Computed values

Crystal  Symmetry  System  Functional  Remark  Fermi contact hyperfine constant of ⁷⁵As [MHz]  ⁷⁵As anisotropic hyperfine constant b (A∥ = a + 2b) [MHz]
zinc-blende GaAs  F-43m  Mg on Ga's site next to interstitial H, charge -1, spin 1/2, about Cs symmetry, nucleus: As with 1 H at 1.71 Å, 3 Ga at 2.45 to 2.57 Å and 1 Mg at 2.58 Å, 1.71 Å from the atom with the most spin  DD-PBE0 on HSE06 geometries  this charge is never the stable one; not fully relaxed; the isotropic part lacks core polarization  573  23.5